Calculated properties

compound, functional, remark, result
Os_Mo defect in a free-standing 2H-MoS2 monolayer, r²SCAN+rVV10, not checked against measurements, "formation energy for charge state q = 0, with μ_Os from hexagonal close-packed Os and μ_Mo from body-centered cubic Mo 3.44 eV"
Nb on W's site in free-standing monolayer WS2 (2H) under 4% biaxial tension, HSE, not checked against measurements, formation energy in the neutral charge state with bulk bcc Nb and bcc W as references -1.22 eV
vanadium on W's site beside a vacancy of Se in free-standing monolayer 2H-WSe2, r²SCAN+rVV10, not checked against measurements, "formation energy when neutral (from bcc V, bcc W and solid Se) 2.58 eV"